Simulation summary

With r2SCAN+rVV10, we obtain for the reaction GaCH3* → Ga* + CH3* (decomposition of an adsorbed fragment; the group's CH3 moves to a surface Ge atom that is two bonds from its site) bridging the two atoms of one dimer (Ge and Ge) on Ge-terminated Si(001)-(2×1), clean apart from the reaction site, with Ge as the top atomic layer (lateral cell area of 2.36 nm²) (remark: the surface rearranged as it relaxed) a ΔZPE of the activation barrier, relative to the path's initial state of -0.04 eV.
With r2SCAN+rVV10, we obtain for the reaction Hf-O-H* + Ti(OMe)4 → Hf-O-Ti(OMe)3* + MeOH (next cycle's ligand exchange; following O-H* + HfCl4 → O-HfCl3* + HCl and then O-HfCl3* + H2O → O-HfCl2(OH)* + HCl and then O-HfCl2(OH)* + H2O → O-HfCl(OH)2* + HCl and then O-HfCl(OH)2* + H2O → O-Hf(OH)3* + HCl; the grafted Hf is bonded to one O and one OH of the surface) on α-cristobalite SiO2(101) surface with a single-silanol density of 4.9 nm⁻² (lateral cell area of 1.63 nm²) a ZPE shift of the forward reaction barrier, from the adsorbed state of -0.10 eV, a zero-point correction to ETS, with the separated reactants as the zero of energy of -0.06 eV, a zero-point energy correction to the adsorption energy before reaction of 0.04 eV and a ΔE_ZPE of the overall reaction, from separated reactants to separated products of 0.00 eV.
With r2SCAN+rVV10, we obtain for the reaction GeH3* → GeH2* + H* (decomposition of an adsorbed fragment; the group's H moves to a surface Si atom that is three or more bonds from its site, and its Ge atom bonds to a surface Si atom that is two bonds from its site) at the two atoms of one dimer (Si-GeH3 and Si-H) on otherwise uncovered silicon (001) surface with 2×1 periodicity (lateral cell area of 2.36 nm²) (remark: its electronic state is in doubt) a ZPVE correction to the activation barrier of -0.09 eV.